First-principles data

| formula | case | method | remark | E_B(Co 2p3/2) (E_F = 0, calibrated to one experimental line) [eV] |
|---|---|---|---|---|
| clean Co(0001) surface | surface Co atom (bonded to 9 Co, and to Br of the adsorbate; 0.1 Å above the adsorbate-free surface's top heavy atom; one of 6 alike) beside reacted Br2 (split into 2 × Br (on Co)), coverage 1.19 per nm² | RPBE ΔSCF on r²SCAN+rVV10 geometries | its calibration, in a metal, may not carry over; other products may be lower; about the mean of a spin-split line | 778.09 |